Computed values

Within r²SCAN+U, the (101) surface of FeSnF4 (P-1) (ending in half a plane of Fe over F, from the bulk band edges) is found to have an E_vac − E_VBM of 4.98 eV. Within r²SCAN with HSE06 band edges, substitutional Sm on the Na site (SmNa) in Na₂CuH₃ (Cmce, No. 64) (8f site, fractional coordinates 0, 0.05, 0.15) (remark: 4f levels left out) is found to have a (-1/-2) defect level above the top of the valence band of 3.64 eV and a (-1/-2) defect level below the bottom of the conduction band of 0.00 eV.